{"formula": "LaCrTeO6", "sg": "P-31c, trigonal", "case": "temperature: 600 K", "xc": "r2SCAN+U", "κ_L ∥ a (within one 100 nm grain) [W/(m K)]": 3.7, "intragranular κ_lat along the b axis (grain size 100 nm) [W/(m K)]": 3.7, "κ_L ∥ c (within one 100 nm grain) [W/(m K)]": 2.6}
{"formula": "Cd2OS", "sg": "I-42d, tetragonal", "case": "p-type carriers", "xc": "r2SCAN with spin–orbit coupling", "remark": "The undoped crystal's own electrons and holes change the coefficient by 10 μV/K or more up to 10¹⁸ per cm³ at 600 K and up to 10¹⁹ at 900 K, and the second set's often at heavier doping and lower temperature too. Those values, of which some even have their sign reversed, hang on the gap, and on giving electrons and holes the same relaxation time. r2SCAN usually makes a gap too narrow. HSE06 gives these bands a gap of 1.33 eV", "maximum S²σ/τ at room temperature for abs(S) ≥ 100 μV/K [×10¹⁰ W/(m K² s)]": 11}
{"formula": "aluminum chromium selenide AlCrSe3", "sg": "Pnma, orthorhombic", "case": "temperature: 600 K", "xc": "r2SCAN", "frequency ω at which the normalized cumulative κ_L reaches 50% [1/cm]": 46, "frequency ω at which the normalized cumulative κ_L reaches 90% [1/cm]": 97}
{"formula": "Ge2SbSe3", "sg": "P2_1/m, monoclinic", "case": "temperature: 300 K", "xc": "r2SCAN+rVV10", "remark": "metallic, and in good metals electrons carry most of the heat; the lattice part leaves out scattering by electrons, so may be too high", "phonon thermal conductivity [W/(m K)]": 1.7, "isotopically pure κ_ph [W/(m K)]": 1.8, "lattice thermal conductivity κ_L for 100 nm grains [W/(m K)]": 1.4, "lattice heat diffusivity [mm²/s]": 1.1, "volumetric heat capacity at constant volume [MJ/(m³ K)]": 1.54, "C_v-weighted anharmonic phonon linewidth as % of frequency": 2.7}
{"formula": "barium lanthanum copper selenide BaLaCuSe3", "sg": "Pnma, orthorhombic", "xc": "r2SCAN and r2SCAN+rVV10", "total (electronic + ionic) dielectric constant": 13.7}
{"formula": "barium strontium gold antimonide BaSrAuSb", "sg": "F-43m, cubic", "xc": "r2SCAN with spin–orbit coupling", "remark": "The undoped crystal's own electrons and holes change the coefficient by 10 μV/K or more up to 10¹⁹ per cm³ at 900 K, and the second set's often at heavier doping and lower temperature too. Those values hang on the gap, and on giving electrons and holes the same relaxation time. r2SCAN usually makes a gap too narrow. HSE06 gives these bands a gap of 0.85 eV", "Seebeck coefficient at zero doping and T = 600 K [μV/K]": -140, "Seebeck coefficient at zero doping and T = 900 K [μV/K]": -56}
{"formula": "magnesium chromium selenide MgCrSe2", "sg": "P4/mmm, tetragonal", "xc": "r2SCAN", "Mg root mean square displacement (1D RMSD) at 298 K [Å]": 0.103, "Cr root mean square displacement (1D RMSD) at 298 K [Å]": 0.098, "Se root mean square displacement (1D RMSD) at 298 K [Å]": 0.093}
{"formula": "Ba-Sr-Sn compound BaSrSn", "sg": "Pnma, orthorhombic", "case": "temperature: 300 K", "xc": "r2SCAN", "phonon thermal conductivity [W/(m K)]": 1.0, "isotopically pure κ_ph [W/(m K)]": 1.1, "lattice thermal conductivity κ_L for 100 nm grains [W/(m K)]": 0.83, "lattice heat diffusivity [mm²/s]": 1.1, "volumetric heat capacity at constant volume [MJ/(m³ K)]": 0.98, "C_v-weighted anharmonic phonon linewidth as % of frequency": 1.8}
{"formula": "Sr3SbN", "sg": "P6_3/mmc, hexagonal", "case": "p-type carriers", "xc": "r2SCAN with spin–orbit coupling", "Seebeck coefficient S at room temperature and doping concentration 1e+18 cm⁻³ [μV/K]": 339, "Seebeck coefficient S at room temperature and doping concentration 1e+19 cm⁻³ [μV/K]": 160, "Seebeck coefficient S at room temperature and doping concentration 1e+20 cm⁻³ [μV/K]": 55, "Seebeck coefficient S at room temperature and doping concentration 1e+21 cm⁻³ [μV/K]": 33}
{"formula": "Ruddlesden-Popper Sr2HfO4", "xc": "r2SCAN", "linear strain along a (%) per 1% increase in volume": 0.33, "% change in c per 1% change in cell volume": 0.34}
{"formula": "Sr3Al4O9", "sg": "P-1", "xc": "r2SCAN", "c_V(298 K) [J/g·K]": 0.556}
{"formula": "calcium scandium tantalum oxide Ca2ScTaO6", "sg": "P2_1/c, monoclinic", "case": "p-type carriers", "xc": "r2SCAN with spin–orbit coupling", "maximum power factor per unit relaxation time (PF/τ) at room temperature [×10¹⁰ W/(m K² s)]": 13, "maximum power factor per unit relaxation time (PF/τ) at 600 K [×10¹⁰ W/(m K² s)]": 21, "maximum power factor per unit relaxation time (PF/τ) at 900 K [×10¹⁰ W/(m K² s)]": 25}